DFT results

Compound & Symmetry & System & Method & Remark & Isotropic ²⁹Si hyperfine coupling a [MHz] & Axial ²⁹Si hyperfine coupling b (A∥ = a + 2b) [MHz] \\
\hline
4H-SiC & P6_3mc, No. 186 & Au_Si, 4H polytype, charge -2, spin 1/2, on the hexagonal site of Si, about Cs symmetry, nucleus: Si with 4 C at 1.84 to 1.90 Å, 3.07 Å from the atom with the most spin, mean of 2 alike & DD-PBE0 on HSE06 geometries & rough, as it's sensitive to the k-mesh; the isotropic part lacks core polarization & 16.5 & -0.61 \\